{"compound": "Rh/Co3/Cu1/Ag1 stack under +0.5% strain", "method": "DFT-PBEsol", "strain energy of magnet and cap [J/m²]": 2.08}
{"compound": "Ru/Co3/Ru2/Pt2/Pd1", "method": "DFT-PBEsol", "strain energy of magnet and cap [J/m²]": 1.86}
{"compound": "Cu/Co1/Ni3/Co1/Rh1/Zn2 at +2% strain", "method": "DFT-PBEsol", "strain energy of magnet and cap [J/m²]": 1.19}